DFT results

Formula & Space group & System & Functional & Electronic DOS in a window of about ±0.2 eV centered on the Fermi energy [states/eV per atom] \\
\hline
WRu2Ni3Al4 & No. 99 & - & r2SCAN+rVV10 & 0.592 \\
TiCoPtAl & No. 51 & [010] axis strained uniaxially by -0.75% & vdW-DF-C09 & 0.640 \\